compound, space group, method, remark, ΔE_f [eV atom⁻¹], experiment
Zr2TiSe3H3I3, Cm, r²SCAN+D3(BJ), -, -1.1, -
Lu2AlSn3O6, C2/m, MS-PBEl, doubtful: it includes the strain energy of another functional's geometry, -2.2, -
MgCu2GeTe4, I-42m, N12, -, -0.2, -
monoclinic Sn2SrBr5Cl, "Cm, no. 8", r²SCAN, -, -1.5, -
triclinic Mg4Ca2SSe5, "P-1, no. 2", PBEsol, -, -1.5, -
trigonal Ba3STe2, "P-3m1, no. 164", PBEsol, -, -1.9, -
orthorhombic Mn4Ca2N2AsP, "Amm2, no. 38", LDA, not the ground state; doubtful: it includes the strain energy of another functional's geometry, -0.9, -
rhombohedral ZrNa2Cl6, "R-3, no. 148", LDA, -, -2.0, ZrNa2Cl6 (P-3m1): formation enthalpy -1835 kJ/mol (298 K)
CoRh7, Fm-3m, PBEsol, not the ground state, 0.0, -
Hf3ZrAl2, P-3m1, PBEsol, -, -0.3, -
monoclinic Nb2TaMg3N6, "C2/m, no. 12", PBEsol, -, -1.2, -
tetragonal CoTi4P, "I422, no. 97", PBEsol, -, -0.7, -
Rh3Pt6Zn2Cd, C2/m, MACE-MPA-0 (machine-learned potential), -, -0.2, -
CaICl, C2/m, rVV10, -, -2.3, -
orthorhombic Ba4SeS2Te, "Pmmm, no. 47", PBEsol, -, -2.0, -
orthorhombic Zn2Au3, "Immm, no. 71", PBEsol, -, -0.2, -